Calculations on an ultrathin sheet of BiSbSeTe$_{2}$ in #160 (1 layer) with r2SCAN+rVV10 (remark: doubtful) yield a CBM depth below vacuum of 4.4 eV.

With DFT (LDA), we obtain for the Al$_{2}$NP (11$\bar{2}$0) surface in #156 (8.7 Å film) a CBM depth below vacuum of 4.0 eV.

With PBE+D3(BJ), we obtain for the (11-20) surface of HgZnS2 in R3m (6.0 Å film) a CBM depth below vacuum of 4.4 eV.

With DFT (LDA), we obtain for the (010) surface of monoclinic ZrO2 in P21/c (7.9 Å film) a CBM depth below vacuum of 1.9 eV. In the lab, ZrO2 (phase not stated) shows an electron affinity of 2.5 eV.

With DFT (PBE), we obtain for the (010) surface of BiSbO4 in Cmmm (7.4 Å film) a CBM depth below vacuum of 4.5 eV.

With hybrid DFT (HSE06), we obtain for the (0001) surface of β-Sn3N4 in P63/m (6.9 Å film) a CBM depth below vacuum of 5.4 eV.

Calculations on a sheet of ZnTiAs2S8 in C2 (1 layer) with hybrid DFT (HSE06) yield a CBM depth below vacuum of 5.2 eV.

Calculations on the RbO (100) surface in #71 (12.5 Å film) with DFT (r2SCAN) yield a CBM depth below vacuum of 0.6 eV.

Calculations on a (110) film of HgTe (about 7 Å thick) with HSE06@PBE yield a CBM depth below vacuum of 4.1 eV.

With DFT (LDA), we obtain for the ordered In$_{0.5}$Ga$_{0.5}$Sb$_{0.5}$As$_{0.5}$ (11$\bar{2}$0) surface in #156 (8.5 Å film) a CBM depth below vacuum of 4.1 eV.

With DFT (LDA), we obtain for the wurtzite MgTe (11$\bar{2}$0) surface (11.5 Å film) a CBM depth below vacuum of 3.6 eV.

Calculations on the YScN$_{2}$ (110) surface in #123 (11.8 Å film) with DFT (PBE) yield a CBM depth below vacuum of 3.1 eV.

Calculations on the ordered Cd$_{0.6}$Hg$_{0.4}$Te (100) surface in #119 (4.6 Å film) with PBE+D4 yield a CBM depth below vacuum of 3.3 eV.

With DFT (LDA), we obtain for a sheet of Mo2S3Se in P21/m (2 layers) a CBM depth below vacuum of 4.2 eV.

With HSE06@PBE, we obtain for the BaCa$_{2}$As$_{2}$ (100) surface in #36 (6.9 Å film) a CBM depth below vacuum of 2.8 eV.

With DFT (PBE), we obtain for the (0001) surface of β-Ge3N4 in P63/m (6.2 Å film) a CBM depth below vacuum of 5.1 eV.